Computed values

According to GGA-PBE, ScLuAl2O6 (Pmma) (at 4 GPa) has a volume of 10 Å^3/atom.
At the r2SCAN+rVV10 level, CoTa (P-6m2) shows a volume of 15 Å^3/atom.